Calculated properties

Compound	Case	Method	Remark	Result
am-InGaZnO$_{4}$	Ga atom (with a share of the trapped electrons; neighbours O at 1.88, 1.91 and 1.93 Å; nearest metal Ga at 2.70 Å; 3.1 Å from the defect) at interstitial H (charge -1; as a hydroxyl; nearest metals Zn at 2.6 Å, Zn at 2.7 Å, In at 2.7 Å, Ga at 3.1 Å and Ga at 3.3 Å)	LAK ΔSCF on r²SCAN geometries	not checked against measurements; a learned potential made the glass; metals trap two of the electrons, and in HSE06 such forms are almost never as stable as charge +1; includes a lasting rearrangement of the glass; without the cell's charged background, about 0.2 eV higher per unit of positive charge	gallium 2p core-level binding energy minus its mean value in the film without defects -0.76 eV
clean (110) surface of tungsten	N atom (bonded to 2 C and Hf, and to W of the surface; one of 3 alike) of intact adsorbed Hf(NMe2)4, at a coverage of 0.88/nm²	r²SCAN+rVV10	at best metastable, as a reacted form is lower	d(N–C) 1.47 angstrom; d(N–Hf) 2.15 angstrom; nitrogen–tungsten bond distance to the surface 2.31 angstrom; Δz above the uppermost heavy atom of the adsorbate-free surface 2.4 angstrom